PET-OMat-S (machine-learned potential) predicts that Ca2CuGe2 (C2/m, #12) has a bulk modulus B of 54 GPa.